Calculated properties

crystal & case & method & calculated minimum vertical band gap [eV] \\
\hline
rhombohedral MoS$_{2}$ & two-dimensional structure, 3-layer slab & r²SCAN & 1.730 \\